## a-HfO₂ with a surface OH coverage of 6.7 per nm², reaction O-H* + Hf(MeCp)2Me(OMe) → O-Hf(MeCp)2(OMe)* + CH4 (Hf(MeCp)2Me(OMe) = methoxo(methyl)bis(methylcyclopentadienyl)hafnium) at a full inhibitor layer of ethanol (bound by EtOH + OH* → C2H5O* + H2O; 5.9 per nm²), less one molecule per cell,, 1.19 nm² cell, gas at 10 Pa
transition-state theory on ωB97M-V//r²SCAN+rVV10 results
remark: not checked against measurements; a spectator ligand has slipped on or left its metal; one patch of a glass that a learned potential made; with estimated vibrations
Arrhenius activation energy of the reaction from the adsorbed state (250 °C): 2.54 eV
log10 of the rate constant of the reaction from the adsorbed state in s⁻¹ (250 °C): -14.4
log10 of the reverse rate constant in s⁻¹ (250 °C): -5.5
log10 of the reaction probability per collision (250 °C): -23.5